{"formula": "V3PtS3Se5", "sg": "P3m1", "case": "on the lattice of Sn3PtS3Se5", "xc": "r2SCAN meta-GGA", "DOS within ~0.4 eV of EF [states/eV per atom]": 0.655, "spin polarisation near the Fermi level [%]": 76.90, "largest local magnetic moment (spin contribution) [Bohr magnetons]": 1.605}
{"formula": "RbKS", "sg": "Pnma, orthorhombic", "xc": "DFT (PBEsol)", "volume per atom [Å³/atom]": 32}
{"formula": "MgFePt2", "sg": "P4/mmm, tetragonal", "case": "-0.5% equibiaxial strain in (001)", "xc": "r2SCAN meta-GGA", "volume per atom [Å³/atom]": 15}
{"formula": "Cr2AlB", "sg": "P6_3/mmc, hexagonal", "xc": "PET-OMat-S (machine-learned potential)", "minimum optical phonon frequency ω_min at the Γ point (imaginary modes negative) [1/cm]": 107.4}
{"formula": "ZnCo3Ge2", "sg": "P6/mmm, hexagonal", "xc": "DFT (PBEsol)", "minimum optical phonon frequency ω_min at the Γ point (imaginary modes negative) [1/cm]": 84.56}
{"formula": "Pb2AlNbO6", "sg": "I4/m, tetragonal", "xc": "optPBE-vdW", "volume per atom [Å³/atom]": 12}
{"formula": "MgScPtAu", "sg": "F-43m, cubic", "case": "at the lattice parameters of MgScPtCu", "xc": "M06-SX", "theoretical band-gap energy [eV]": 0.0}
{"formula": "Sr2Bi2O7", "sg": "Imma", "xc": "DFT (PBEsol)", "theoretical smallest direct gap [eV]": 0.621}
{"formula": "AuCu4Sb", "sg": "F-43m, cubic", "xc": "DFT (PBEsol)", "compression modulus [GPa]": 138}
{"formula": "palmierite-type Ba3Nb2O8", "case": "-2% equibiaxial strain in (10-10)", "xc": "r2SCAN meta-GGA", "minimum optical phonon frequency ω_min at the Γ point (imaginary modes negative) [1/cm]": -52.32, "mean electronic dielectric constant ε∞": 3.595, "static refractive index n(0) averaged over directions": 1.896}
{"formula": "CN", "sg": "Pnnm, orthorhombic", "case": "(010) in-plane biaxial strain of -4.5%, no out-of-plane cell relaxation", "xc": "HISS", "theoretical band-gap energy [eV]": 6.9}
{"formula": "RbLiCdO2", "sg": "C2/m, monoclinic", "case": "+1% equibiaxial strain in (001)", "xc": "DFT (PBEsol)", "volume per atom [Å³/atom]": 16}